{"compound": "Zr₄CuC₂N", "space_group": "R-3m, No. 166", "method": "HSE06", "remark": "doubtful: it includes the strain energy of another functional's geometry", "E_f [eV/atom]": -1.0}
{"compound": "CsRbTe", "space_group": "P4/nmm, No. 129", "method": "DSH", "theoretical bandgap energy [eV]": 3.7}
{"compound": "Cd₂Hg₂ZnS₅", "space_group": "I-4m2, No. 119", "method": "Stillinger-Weber (force field)", "atomic volume [Å^3/atom]": 24}
{"compound": "(10-10) MnHfSb₂ surface", "space_group": "P-3m1, No. 164", "system": "3.4-Å-thick slab", "method": "PBEsol+DMFT", "theoretical bandgap energy [eV]": 0.0}
{"compound": "Pt6NiZn2", "space_group": "Fmmm", "method": "r2SCAN", "DOS near E_F (about ±0.4 eV) [states/eV per atom]": 0.784}
{"compound": "W₂TiMoSe₈", "space_group": "Cm, No. 8", "system": "Ta replacing W (site 2 of 2), 1 of 4 replaced", "method": "r²SCAN+D3(BJ)-ATM", "remark": "doubtful: it includes the strain energy of another functional's geometry", "ΔE_sub [eV]": -0.9}
{"compound": "HfMoSb₄", "space_group": "Cm, No. 8", "method": "HSE06", "theoretical E_LUMO − E_HOMO [eV]": 0.000}
{"compound": "LaAu₂ZnGa", "space_group": "F222, No. 22", "method": "PBEsol", "bulk elastic modulus [GPa]": 102}
{"compound": "Fe₂PdCo₆", "space_group": "C2/m, No. 12", "method": "PET-OMat-S (machine-learned potential)", "E_f [eV/atom]": 0.0}
{"compound": "(110) ScRhPtZn surface", "space_group": "F-43m, No. 216", "system": "8.8-Å-thick slab", "method": "r2SCAN", "average nearest-neighbor distance [Å]": 2.650, "distance between the top and bottom atomic planes of the slab [Å]": 6.926, "minimum nearest-neighbour distance [Å]": 2.588}
{"compound": "Ir2Cu3Al3", "space_group": "P3m1", "system": "(11-20) surface, 6.2 Å film", "method": "PBEsol", "E_vac − E_F [eV]": 4.8}
{"compound": "MgAgBi", "system": "film, in (110) orientation,, ca. 12 Å thick, outermost silver exchanged for copper", "method": "r2SCAN", "E_vac − E_F [eV]": 4.1}
{"compound": "MgCd₂Zn₃O₆", "space_group": "Pm, No. 6", "system": "Cu replacing Cd (site 1 of 2), 1 of 4 replaced", "method": "LDA", "remark": "doubtful: it includes the strain energy of another functional's geometry", "ΔE_sub [eV]": 1.4}
{"compound": "NiRh3Al8", "space_group": "Pm-3m", "method": "r2SCAN", "E_f [eV/atom]": -0.7}
{"compound": "(010) Sr₂AgAl surface", "space_group": "P2₁/m, No. 11", "system": "4.7-Å-thick slab", "method": "LDA", "E_vac − E_F [eV]": 2.3}
{"compound": "Cs2AgF4", "space_group": "I4/mmm", "system": "(100) surface, 11.1 Å film", "method": "r2SCAN", "surface energy σ [J/m^2]": 0.3}
{"compound": "Ta₂Cr", "space_group": "I4/mmm, No. 139", "method": "PBEsol", "elastic stiffness constant C13 [GPa]": 167.8, "elastic stiffness constant C33 [GPa]": 330.7, "elastic stiffness constant C44 [GPa]": 29.73, "VRH Poisson's ratio": 0.403, "aggregate compressional wave velocity V_P [km/s]": 4.389, "polycrystalline transverse sound velocity [km/s]": 1.771}
{"compound": "CoNi₄Cu₃", "space_group": "P2/m, No. 10", "system": "neutral Cu antisite on the Co site, 32 atoms per supercell", "method": "PBEsol", "DOS near E_F (about ±0.4 eV) [states/eV per atom]": 1.228, "spin polarization near the Fermi level [%]": -42.14, "net magnetic moment of the simulation cell (spin only) [μB]": 10.61, "maximum atom-resolved spin moment [μB]": 1.741}
{"compound": "Sc₂Pd₉Te", "space_group": "P4/mmm, No. 123", "system": "Se replacing Te, 1 of 4 replaced", "method": "PET-OMAD-S (machine-learned potential)", "ΔE_sub [eV]": 0.6}
{"compound": "(10-11) V₂Mo₃ surface", "space_group": "R-3m, No. 166", "system": "10.8-Å-thick slab", "method": "r2SCAN", "surface energy σ [J/m^2]": 3.3}
{"compound": "Ir5Rh4", "space_group": "I4/mmm", "system": "(100) surface, 8.1 Å film", "method": "PBEsol", "remark": "doubtful", "DOS near E_F (about ±0.2 eV) [states/eV per atom]": 1.347}
{"compound": "TiMo₂Si₂C₅", "space_group": "R3m, No. 160", "system": "neutral Mo vacancy (site 2 of 2), 40 atoms per supercell", "method": "r2SCAN", "DOS near E_F (about ±0.4 eV) [states/eV per atom]": 0.312}
{"compound": "CdO", "space_group": "Fm-3m, No. 225", "system": "neutral Li at an interstitial site, 32 atoms per supercell", "method": "r2SCAN", "DOS near E_F (about ±0.4 eV) [states/eV per atom]": 0.035}
{"compound": "rocksalt TaC", "space_group": "Fm-3m, No. 225", "method": "vdW-DF3-opt1", "DOS near E_F (about ±0.4 eV) [states/eV per atom]": 0.319}
{"compound": "NbMo₃S₄Se₄", "space_group": "Pmm2, No. 25", "system": "neutral Se antisite on the Mo site (site 1 of 3), 24 atoms per supercell", "method": "HSE06+D3(BJ)", "DOS near E_F (about ±0.4 eV) [states/eV per atom]": 0.331}
{"compound": "delafossite CuGaO₂", "space_group": "R-3m, No. 166", "system": "Cr replacing Cu, Cr doping level: 14.3%", "method": "LDA", "net magnetic moment of the simulation cell (spin only) [μB]": 4.969, "maximum atom-resolved spin moment [μB]": 3.536}
{"compound": "(010) HfZr₃S₆ surface", "space_group": "C2/m, No. 12", "system": "21.3-Å-thick slab", "method": "PBEsol", "E_vac − E_F [eV]": 4.1}
{"compound": "(110) Zr₄CoPd surface", "space_group": "P4/mcc, No. 124", "system": "9.1-Å-thick slab", "method": "r2SCAN", "E_vac − E_F [eV]": 3.3}
{"compound": "Ti2InN", "space_group": "R3m", "method": "r2SCAN", "a-axis length [Å]": 3.059, "unit-cell parameter c [Å]": 21.20, "volumetric mass density [g/cm³]": 6.513, "average nearest-neighbor distance [Å]": 2.313, "minimum nearest-neighbour distance [Å]": 2.084, "lab value": "Ti2InN (hexagonal, P63/mmc): density 6.54 g/cm³ (X-ray density)"}
{"compound": "(110) K₂MnH₆ surface", "space_group": "Fm-3m, No. 225", "system": "8.6-Å-thick slab", "method": "HSE06", "surface energy σ [J/m^2]": 0.2}
{"compound": "(11-20) BaRh₂Zn surface", "space_group": "R-3m, No. 166", "system": "8.8-Å-thick slab", "method": "PBEsol", "DOS near E_F (about ±0.2 eV) [states/eV per atom]": 1.018}
{"compound": "VIr₂", "space_group": "I4₁/amd, No. 141", "method": "PBEsol", "DOS near E_F (about ±0.4 eV) [states/eV per atom]": 0.855, "spin polarization near the Fermi level [%]": 4.12, "maximum atom-resolved spin moment [μB]": 0.123}